Calculated properties

Q: What does DFT (PBE) give for Cd2 Se1 Te1 (R3m, #160) (biaxially strained by +1.2% in the (0001) plane)?
A: The lowest optical phonon at the zone centre (negative if imaginary) is 31.77 cm⁻¹.

Task: estimate the GFN1-xTB (tight binding) result for Ge1 Sn1 (P6₃mc, #186) (uniaxial strain ∥ [11-20]: +1.6%).
Answer: lowest optical phonon at the zone centre (negative if imaginary) 27.73 cm⁻¹